Calculated properties

We ran ωB97X-D3(BJ) on gaseous PdH(acac) (name: (acetylacetonato)hydridopalladium) and found that its Pd–H distance (center to ligand) is 1.518 Å, its minimum center–ligand bond length r(Pd–O) is 1.988 Å, its largest Pd–O separation between centre and ligand is 2.080 Å, its smallest hydrogen–palladium–oxygen angle is 86 °, its ∠(H–Pd–O)_max is 178 ° and its angle subtended at Pd by two O atoms is 95 °.

When gaseous PdH⁺ (singlet, cation of: palladium monohydride) is calculated with ωB97X-D3(BJ), the r(Pd-H) is 1.458 Å.